## CuNpPO (P4/nmm, #129)
r2SCAN results
density of states within about 0.2 eV of the Fermi level: 0.901 states/eV per atom
spin polarisation near the Fermi level: 88.37 %
largest spin moment on one atom: 2.857 μB

## NbPt2 (Fd-3m)
WC results
density of states within about 0.2 eV of the Fermi level: 1.134 states/eV per atom

## PtAu4 (Immm)
r2SCAN results
density of states within about 0.2 eV of the Fermi level: 0.343 states/eV per atom

## ZnZrMg (P4/nmm, #129)
r2SCAN+rVV10 results
density of states within about 0.2 eV of the Fermi level: 0.513 states/eV per atom

## CuCoRhW (F-43m, #216), keeping the NbRhCoCu lattice
r2SCAN results
density of states within about 0.2 eV of the Fermi level: 0.636 states/eV per atom
mean Fermi velocity: 2.469 10⁵ m/s
spin polarisation near the Fermi level: 68.13 %
shear modulus (Hill average): 41.73 GPa
Young's modulus (Hill average): 117.9 GPa
elastic constant C11: 234.7 GPa

## Hg4Au3 (I4/mmm, #139)
PBEsol results
density of states within about 0.2 eV of the Fermi level: 0.335 states/eV per atom

## Cu4Zr3SiGe (P-6, #174)
r2SCAN results
density of states within about 0.2 eV of the Fermi level: 0.348 states/eV per atom

## Ir2Zr2La (I4/mmm, #139)
r2SCAN results
density of states within about 0.2 eV of the Fermi level: 0.741 states/eV per atom

## manganese disilicide (MnSi2) (P4/mmm, #123)
r2SCAN results
density of states within about 0.2 eV of the Fermi level: 0.542 states/eV per atom
mean Fermi velocity: 5.442 10⁵ m/s
shear modulus (Hill average): 108.5 GPa
Young's modulus (Hill average): 272.4 GPa
elastic constant C11: 378.7 GPa
elastic constant C12: 36.02 GPa

## AlIrBa2 (R3m, #160)
HSE06 results
density of states within about 0.2 eV of the Fermi level: 0.824 states/eV per atom
mean Fermi velocity: 2.941 10⁵ m/s

## CuPtWNb (Pmm2, #25)
HSE06 results
density of states within about 0.2 eV of the Fermi level: 0.516 states/eV per atom
mean Fermi velocity: 5.110 10⁵ m/s

## FeY2C2 (C2/m, #12)
MS-PBEl results
remark: doubtful: the cells may be in different spin or electronic states, so their differences needn't come from the stated change
density of states within about 0.2 eV of the Fermi level: 0.530 states/eV per atom
spin polarisation near the Fermi level: 15.67 %
largest spin moment on one atom: 0.900 μB